Computed values

With ωB97M-V//ωB97X-D3(BJ), we obtain for the gas-phase ligand exchange Ir(hfac)(CO)2 + AlCl3 → IrCl(CO)2 + Al(hfac)Cl2 (hfac: hexafluoroacetylacetonate) a κ_Eck at 100 °C for the highest-lying TS of 1, a κ_Eck at 200 °C for the highest-lying TS of 1, a κ_Eck at 300 °C for the highest-lying TS of 1 and a κ_Eck at 400 °C for the highest-lying TS of 1.
Calculations on the reaction of SiF4 with CH3SH to form SiF3SCH3 and HF in the gas phase with ωB97M-V//ωB97X-D3(BJ) yield a κ_Eck at 100 °C for the highest-lying TS of 1.8, a κ_Eck at 200 °C for the highest-lying TS of 1.4, a κ_Eck at 300 °C for the highest-lying TS of 1.3 and a κ_Eck at 400 °C for the highest-lying TS of 1.2.
Calculations on the exchange reaction NbI5(g) + SiH(CH3)3(g) → NbHI4(g) + SiI(CH3)3(g) with ωB97M-V//ωB97X-D3(BJ) yield a κ_Eck at 100 °C for the highest-lying TS of 1, a κ_Eck at 200 °C for the highest-lying TS of 1, a κ_Eck at 300 °C for the highest-lying TS of 1 and a κ_Eck at 400 °C for the highest-lying TS of 1.
With ωB97M-V//ωB97X-D3(BJ), we obtain for the gas-phase abstraction ScCp2Cl + SiCl3 → ScCp2 + SiCl4 a κ_Eck at 100 °C for the highest-lying TS of 1, a κ_Eck at 200 °C for the highest-lying TS of 1, a κ_Eck at 300 °C for the highest-lying TS of 1 and a κ_Eck at 400 °C for the highest-lying TS of 1.
Calculations on the gas-phase oxidative addition RhCp + H2S → RhHCp(SH) with ωB97M-V//ωB97X-D3(BJ) yield an Eckart tunneling enhancement factor at 100 °C for the highest TS of the reaction on the triplet surface of 1, an Eckart tunneling enhancement factor at 200 °C for the highest TS of the reaction on the triplet surface of 1, an Eckart tunneling enhancement factor at 300 °C for the highest TS of the reaction on the triplet surface of 1 and an Eckart tunneling enhancement factor at 400 °C for the highest TS of the reaction on the triplet surface of 1.
Calculations on gas-phase ligand exchange between Si(CH3)4 and SiH3N(CH3)2 to give Si(CH3)3(N(CH3)2) and SiH3CH3 with ωB97M-V//ωB97X-D3(BJ) yield a κ_Eck at 100 °C for the highest-lying TS of 1, a κ_Eck at 200 °C for the highest-lying TS of 1, a κ_Eck at 300 °C for the highest-lying TS of 1 and a κ_Eck at 400 °C for the highest-lying TS of 1.
With ωB97M-V//ωB97X-D3(BJ), we obtain for the gas-phase protolysis SiH(N(CH3)2)3 + CH3OH → SiH(N(CH3)2)2(OCH3) + HN(CH3)2 a κ_Eck at 100 °C for the highest-lying TS of 2.1, a κ_Eck at 200 °C for the highest-lying TS of 1.6, a κ_Eck at 300 °C for the highest-lying TS of 1.4 and a κ_Eck at 400 °C for the highest-lying TS of 1.2.
Calculations on the exchange reaction TaF5(g) + GeH4(g) → TaHF4(g) + GeH3F(g) with ωB97M-V//ωB97X-D3(BJ) yield a κ_Eck at 100 °C for the highest-lying TS of 1, a κ_Eck at 200 °C for the highest-lying TS of 1, a κ_Eck at 300 °C for the highest-lying TS of 1 and a κ_Eck at 400 °C for the highest-lying TS of 1.